DFT results

Within hybrid DFT (HSE06), a pair made of a titanium dopant on a hafnium site and a tin dopant on a hafnium site (TiHf–SnHf) in monoclinic HfO$_{2}$ (charge -1, spin 1/2, about C1 symmetry, nucleus: O with 1 Hf at 2.01 Å, 1 Ti at 2.04 Å and 1 Sn at 2.08 Å, 2.04 Å from the atom with the most spin) is found to have a PAW-sphere p spin population of the atom of -0.003 electrons.